Simulation summary

At the LAK on r2SCAN geometries level, an O atom (bonded to 2 Ga and 1 Zn; 3.19 Å from the defect) at interstitial H (charge -1; as a hydroxyl; nearest metals Zn at 2.4 Å, Zn at 2.4 Å, Zn at 2.5 Å, Zn at 2.6 Å and Ga at 2.7 Å) in amorphous Ga-Zn oxide (Ga:Zn = 1:1) (remark: such values missed their lab check; a learned potential made the glass; metals trap two of the electrons; includes a lasting rearrangement of the glass) shows a nuclear quadrupole coupling constant C_Q of ¹⁷O of 5.92 MHz.
At the LAK on r2SCAN geometries level, an O atom (bonded to 2 In and 2 Ga; 2.36 Å from the defect) at interstitial H (charge +1; as a hydroxyl; nearest metals Ga at 2.4 Å, In at 2.6 Å, Ga at 2.7 Å, Ga at 2.7 Å and In at 3.2 Å) in amorphous 3:2:1 indium-gallium-zinc oxide (remark: such values missed their lab check; a learned potential made the glass) shows a nuclear quadrupole coupling constant C_Q of ¹⁷O of -1.93 MHz.